AlN (aluminum nitride), B(Al)-Hf(Al) complex, ground-state configuration in each charge state by DFT-HSE06 (remark: not checked against measurements) => hydrostatic strain-induced shift in formation energy for charge state q = 0 at ΔV/V = -1.5% -33 meV, hydrostatic strain-induced shift in formation energy for charge state q = 0 at ΔV/V = +1.5% 31 meV, strain-induced shift in formation energy under -2% in-plane biaxial strain on (001), charge state q = 0 96 meV, strain-induced shift in formation energy under +2% in-plane biaxial strain on (001), charge state q = 0 -124 meV, formation enthalpy change of the defect in charge state 0 with uniaxial loading along [100] to -1% strain, preferred orientation -5 meV, formation enthalpy change of the defect in charge state 0 with uniaxial loading along [100] to +1% strain, preferred orientation -48 meV
GaN (gallium nitride), Be(Ga)-Ge(Ga) complex, ground-state configuration in each charge state by DFT-HSE06 (remark: not checked against measurements) => hydrostatic strain-induced shift in formation energy for charge state q = 0 at ΔV/V = -1.5% -162 meV, hydrostatic strain-induced shift in formation energy for charge state q = 0 at ΔV/V = +1.5% 153 meV, strain-induced shift in formation energy under -2% in-plane biaxial strain on (001), charge state q = 0 -365 meV, strain-induced shift in formation energy under +2% in-plane biaxial strain on (001), charge state q = 0 316 meV, formation enthalpy change of the defect in charge state 0 with uniaxial loading along [100] to -1% strain, preferred orientation -60 meV, formation enthalpy change of the defect in charge state 0 with uniaxial loading along [100] to +1% strain, preferred orientation 56 meV
baddeleyite (ZrO2), Sc(Zr)-V(O) complex, ground-state configuration in each charge state by DFT-HSE06 (remark: not checked against measurements) => change in defect formation energy at -1.5% volumetric strain under hydrostatic deformation, charge state +1, Fermi level at the VBM -26 meV, change in defect formation energy at +1.5% volumetric strain under hydrostatic deformation, charge state +1, Fermi level at the VBM 13 meV, formation enthalpy change of the defect in charge state +1 with -2% equibiaxial strain in the (001) plane, Fermi energy at the valence-band edge -147 meV, formation enthalpy change of the defect in charge state +1 with +2% equibiaxial strain in the (001) plane, Fermi energy at the valence-band edge 21 meV, formation energy change ΔE_form at the VBM for defect charge +1 (uniaxial stress ∥ [100], -1% strain) -20 meV, formation energy change ΔE_form at the VBM for defect charge +1 (uniaxial stress ∥ [100], +1% strain) 16 meV
4H-SiC (P63mc, #186), pair made of substitutional vanadium on the Si site and the C self-interstitial, ground-state configuration in each charge state by DFT-HSE06 (remark: not checked against measurements) => hydrostatic strain-induced shift in formation energy for charge state q = 0 at ΔV/V = -1.5% 300 meV, hydrostatic strain-induced shift in formation energy for charge state q = 0 at ΔV/V = +1.5% -293 meV, strain-induced shift in formation energy under +2% in-plane biaxial strain on (001), charge state q = 0 -960 meV, formation enthalpy change of the defect in charge state 0 with uniaxial loading along [100] to -1% strain, preferred orientation 77 meV, formation enthalpy change of the defect in charge state 0 with uniaxial loading along [100] to +1% strain, preferred orientation -253 meV